We ran DFT-LDA on tetragonal CuAg2Sn (I4/mmm) and found that its density of states N(E) averaged over approximately EF ± 0.2 eV is 0.268 states/eV per atom. We ran WC on BaCa2Zn2 (Cmmm) and found that its density of states N(E) averaged over approximately EF ± 0.2 eV is 0.967 states/eV per atom. When hexagonal SrCu2Ga3 (P6/mmm) (on the lattice of SrPd2Ga3) is calculated with WC, the density of states N(E) averaged over approximately EF ± 0.2 eV is 0.312 states/eV per atom. When rhombohedral Ga2NAs (R3m) (at 3 GPa) is calculated with r2SCAN meta-GGA, the density of states N(E) averaged over approximately EF ± 0.2 eV is 0.106 states/eV per atom, the (ρλ)_avg over directions is 55.97 10⁻¹⁶ Ω m² and the in-plane ρλ product is 44.98 10⁻¹⁶ Ω m². We ran HSE06 hybrid DFT on hexagonal Al4Pt2GaGe (P-6m2) and found that its density of states N(E) averaged over approximately EF ± 0.2 eV is 0.248 states/eV per atom. When tetragonal VPd2Cu (P4/mmm) is calculated with MS1, the density of states N(E) averaged over approximately EF ± 0.2 eV is 0.794 states/eV per atom and the mean Fermi speed is 3.598 10⁵ m/s. When VMoSi3Ge (Cm) (+4.5% biaxial strain in the (100) plane, other dimensions held) is calculated with DFT (PBEsol), the density of states N(E) averaged over approximately EF ± 0.2 eV is 0.390 states/eV per atom, the E(ε) − E(0) is 68.16 meV/atom and the half-trace of the in-plane stress tensor (compression negative) is 16.36 GPa. We ran DFT (PBEsol) on tetragonal Sr2BiH2 (I4/mmm) and found that its density of states N(E) averaged over approximately EF ± 0.2 eV is 0.155 states/eV per atom. When rhombohedral Ag2AlIn (R3m) is calculated with rMS-RPBEl, the density of states N(E) averaged over approximately EF ± 0.2 eV is 0.298 states/eV per atom and the mean Fermi speed is 11.97 10⁵ m/s. We ran DFT (PBEsol) on CuNiSb2 (P-3m1) and found that its density of states N(E) averaged over approximately EF ± 0.2 eV is 0.379 states/eV per atom, its mean Fermi speed is 7.404 10⁵ m/s, its free-carrier plasma energy averaged over all directions is 6.315 eV, its unscreened plasma energy in the basal plane is 6.755 eV, its Drude plasma energy ħω_p along the c axis is 5.327 eV and its (ρλ)_avg over directions is 11.08 10⁻¹⁶ Ω m². We ran r2SCAN meta-GGA on hexagonal Ti2AlO (P63/mmc) and found that its density of states N(E) averaged over approximately EF ± 0.2 eV is 0.626 states/eV per atom. We ran DFT-LDA on trigonal YSc2S3 (P-3m1) and found that its density of states N(E) averaged over approximately EF ± 0.2 eV is 0.468 states/eV per atom. We ran DFT (PBEsol) on WNb2Mo5 (I4/mmm) and found that its density of states N(E) averaged over approximately EF ± 0.2 eV is 0.487 states/eV per atom, its shear modulus (VRH average) is 113.9 GPa, its Young's modulus (Voigt–Reuss–Hill average) is 298.2 GPa, its elastic stiffness constant C11 is 463.6 GPa, its elastic stiffness constant C12 is 159.5 GPa and its elastic stiffness constant C13 is 158.9 GPa. When Co2Sn3 (P-3m1) (on the lattice of Co2In3) is calculated with HISS, the density of states N(E) averaged over approximately EF ± 0.2 eV is 0.329 states/eV per atom. We ran r2SCAN meta-GGA on TiVCo2Sb2 (P-4m2) and found that its density of states N(E) averaged over approximately EF ± 0.2 eV is 0.419 states/eV per atom, its spin polarization around the Fermi energy is 98.74 % and its max. atomic spin moment ms is 1.610 Bohr magnetons. When hexagonal cadmium diphosphide (CdP2) (P63/mmc) is calculated with optB88-vdW, the density of states N(E) averaged over approximately EF ± 0.2 eV is 0.124 states/eV per atom.